When C2SiTa in Pmm2, no. 25 is calculated with PBEsol, the density of states within about 0.2 eV of the Fermi level is 0.334 states/eV per atom and the mean Fermi velocity is 4.392 10⁵ m/s. We ran LDA on TiSe2 (titanium diselenide) in R-3m, no. 166 and found that its density of states within about 0.2 eV of the Fermi level is 0.319 states/eV per atom and its mean Fermi velocity is 3.561 10⁵ m/s. We ran BEEF-vdW on YGa in Cmcm (+1% uniaxial strain along [100]) and found that its density of states within about 0.2 eV of the Fermi level is 0.840 states/eV per atom and its mean Fermi velocity is 2.934 10⁵ m/s. When Ni4ScZn in F-43m, no. 216 ((001) in-plane biaxial strain of -0.75%) is calculated with SG4, the density of states within about 0.2 eV of the Fermi level is 0.641 states/eV per atom. We ran HSE06 on In2SeSn in Pmn21, no. 31 and found that its density of states within about 0.2 eV of the Fermi level is 0.057 states/eV per atom. We ran r2SCAN on B20 CrGe in P213 (at 3 GPa) and found that its density of states within about 0.2 eV of the Fermi level is 0.581 states/eV per atom, its spin polarisation near the Fermi level is -20.91 % and its largest spin moment on one atom is 2.022 μB. We ran OFR2 on Ir4Ru3 in I4/mmm, no. 139 and found that its density of states within about 0.2 eV of the Fermi level is 0.938 states/eV per atom. When OTeZr in P63mc, no. 186 is calculated with LDA (VWN), the density of states within about 0.2 eV of the Fermi level is 0.289 states/eV per atom. We ran N12 on Cr4Hf2MoTa in Pmmm, no. 47 (constrained to the TaNb2Cr4Mo lattice) and found that its density of states within about 0.2 eV of the Fermi level is 1.148 states/eV per atom. We ran rVV10 on PdSe2 (palladium diselenide) in Pnnm, no. 58 and found that its density of states within about 0.2 eV of the Fermi level is 0.577 states/eV per atom. We ran r2SCAN+SOC on HgSeTe2Zn2 in C222, no. 21 and found that its density of states within about 0.2 eV of the Fermi level is 0.019 states/eV per atom. When CoCuAuNi2 in P4mm is calculated with TM, the density of states within about 0.2 eV of the Fermi level is 0.932 states/eV per atom, the spin polarisation near the Fermi level is -56.63 % and the largest spin moment on one atom is 1.809 μB.